Crystal  Space group  Case  Theory  Volume per atom [Å3/atom]
iron aluminum silicide Fe8Al2Si  C2/m  FM state  PBEsol  10.9
C18H14N2O2Se2  P21/c  -  r²SCAN+D3(BJ)  10.0